When GeS2 (amorphous) is measured, the refractive index is 2.2 (at 589 nm). GeS$_2$ (P4$_2$/nmc, tetragonal) was studied in LDA, where its E$_{onset}$ (α = 10 μm⁻¹) equals 3.078 eV, its reflectance (589 nm) equals 26.87 %, its refractive index at a wavelength of 589 nm equals 3.133 and its refractive index at a wavelength of 193 nm equals 1.704.
ordered Pt$_3$Si$_{0.5}$Ge$_{0.5}$ (I-42m, tetragonal) was studied in HSE12s, where its ΔE$_{mix}$ vs. I4/mcm Pt$_3$Ge and I4/mcm Pt$_3$Si equals 1.537 meV/atom.
V$_2$Mo$_2$C$_3$ (C2/m, monoclinic) was studied in mBEEF (remark: doubtful: it includes the strain energy of another functional's geometry), where its E$_{form}$ equals -0.30 eV atom⁻¹.
Within MVS, TaPd (P4/nmm, tetragonal) is found to have a density of states within about 0.4 eV of the Fermi energy of 0.535 states/eV per atom.
Experimentally, AlN (phase not stated) has a band gap of 6.2 eV (298 K, second group's measurement, ±0.1 eV, optical absorption). Within rVV10, AlN (P-6m2, hexagonal) is found to have a calculated energy band gap of 1.87 eV.
Within PBEsol, a neutral nitrogen antisite on the phosphorus site (N$_\text{P}$) (next to 4 Al) in Ga$_3$Al$_2$N$_2$P$_3$ (I-4m2, tetragonal) (50-atom supercell, elemental reference states) is found to have an energy of formation of -1.39 eV.
Within PBEsol, the (10-10) facet of BaMnP$_2$Se$_8$ (P-3, trigonal) (15.8 Å slab) is found to have an E$_{vac}$ − E$_{CBM}$ of 5.24 eV.
Within PBEsol, Rb$_2$AgLiTe$_2$ (P-4m2, tetragonal) is found to have an average volume per atom of 31.4 Å³ per atom.